Experimentally, Ca2SiO4 (phase not stated) has a Young's modulus of 140 GPa. r2SCAN meta-GGA predicts that Ca2SiO4 in Pbcm, #57 has a rigidity modulus of 50 GPa and a Young's modulus of elasticity of 130 GPa.

r2SCAN meta-GGA predicts that MnLa6Te2 in P-62m, #189 has a rigidity modulus of 20 GPa and a Young's modulus of elasticity of 51 GPa.